DFT results

crystal & system & functional & remark & ¹¹⁵In quadrupole coupling C_Q (eQV_zz/h) [MHz] \\
\hline
amorphous phase of InGaZnO₄ (270 K/ps quench) & In atom (bonded to 5 O at 2.06 to 2.27 Å), pristine, quenched model 5 & HSE06 on r2SCAN geometries & such values missed their lab check, which had only other elements; a learned potential made the glass & -107 \\